With r2SCANh, we obtain for Fe on the Sn site in orthorhombic perovskite SnSrO$_{3}$ (#62) (1-in-8 replacement) a computed maximum gap around the Fermi energy of 1.380 eV, a computed energy gap between occupied and unoccupied states of 0.993 eV, a net spin magnetic moment per cell of 4 μB and a maximum spin magnetic moment on a single atom of 3.457 μB. As measured, undoped SnSrO3 (perovskite, Pnma) has an optical gap of 4.06 eV. Calculations on Cr on the Mn site (site 2 of 2) in GaMn$_{6}$Ge (#187) (1-in-18 replacement) with DFT-PBEsol (remark: doubtful) yield a density of states N(E) averaged over approximately E$_{F}$ ± 0.4 eV of 1.130 states/eV per atom, a spin polarization around the Fermi energy of 25.02 %, a net spin magnetic moment per cell of 26.34 μB and a maximum spin magnetic moment on a single atom of 1.680 μB. Calculations on N on the O site (site 1 of 2) in PbBi$_{2}$CdO$_{6}$ (#146) (1-in-24 replacement) with HISS yield a net spin magnetic moment per cell of 1 μB and a maximum spin magnetic moment on a single atom of 0.772 μB. Calculations on a neutral Ge-on-Sn antisite (site 2 of 2) in Sn3Ge2Se10 (P-1) (30-atom cell, from the pure elements) with rVV10 yield a ΔE$_{f}$ of 0.76 eV. With PET-OMAD-S (machine-learned potential), we obtain for IrNb (100) (#51) (13.7-Å-thick slab) a surface energy per unit area of 2.39 J/m^2. With DFT (r2SCAN), we obtain for As substituting for Te (site 1 of 4) in Cd5Hg3Se4Te4 (Pm) (1 in 8) an energy of substitution of 1.57 eV. With r2SCAN-L, we obtain for a neutral missing Mg atom in MoMgF$_{5}$ (#15) (supercell size: 28 atoms, reference: pure elements) (remark: not the ground state; doubtful: it includes the strain energy of another functional's geometry) a ΔE$_{f}$ of 5.33 eV. Calculations on a neutral H interstitial in MoWTa$_{2}$P$_{4}$ (#187) (supercell size: 32 atoms, reference: pure elements) with hybrid DFT (HSE06) (remark: doubtful: it includes the strain energy of another functional's geometry) yield a ΔE$_{f}$ of 0.21 eV. With MACE-MPA-0 (machine-learned potential), we obtain for ScGaO3 (C2/c) (remark: without LO-TO splitting) a highest optical phonon frequency at Γ of 689 cm-1. With DFT (r2SCAN), we obtain for the (100) surface of GaB2As2Sb (Imm2) (7.1 Å film) an ionization potential of 4.75 eV. Calculations on SbP3 (R3) with PET-OMat-S (machine-learned potential) yield a mean atomic volume of 23.2 Å³ per atom. Calculations on Al on the Zn site in SnZnRhRu (#216) (1-in-8 replacement) with r2SCAN+D3(BJ) yield a density of states N(E) averaged over approximately E$_{F}$ ± 0.4 eV of 0.286 states/eV per atom. With DFT (r2SCAN), we obtain for a neutral missing F atom in CrTlF$_{6}$ (#148) (supercell size: 32 atoms, reference: pure elements) a ΔE$_{f}$ of 3.86 eV. With hybrid DFT (HSE06), we obtain for the (001) surface of YNi4Sn6 (I-42m) (9.3 Å film) (remark: doubtful: it includes the strain energy of another functional's geometry) a surface energy per unit area of 0.72 J/m^2. Calculations on Sn$_{3}$Pd$_{2}$Y$_{3}$ (10$\bar{1}$0) (#189) (19.6-Å-thick slab) with DFT-PBEsol (remark: doubtful) yield a density of states N(E) averaged over approximately E$_{F}$ ± 0.2 eV of 0.597 states/eV per atom. With r2SCAN+SOC, we obtain for InPt$_{5}$Ge (#123) a density of states N(E) averaged over approximately E$_{F}$ ± 0.4 eV of 0.439 states/eV per atom.